ordered Ge$_{0.25}$Si$_{0.75}$O$_2$ (C2/m), neutral Si vacancy defect (VSi) (site 2 of 2), 36-atom cell by PBE+D3 (remark: doubtful: the moment doesn't fit the electron count, so bands are partly filled on this k-mesh) -> calculated widest gap near the Fermi level 3.843 eV, calculated gap between filled and empty levels 0.000 eV
MgCo$_3$O$_4$ (P2/m), Ni substituting for Co (NiCo) (site 1 of 2), 1 in 12 by DFT (PBEsol) -> lattice constant a 3.011 Å, lattice constant b 2.885 Å, lattice constant c 8.267 Å, mean distance from the doped site to its 6 nearest neighbours 2.064 Å, change in volume per atom 0.073 %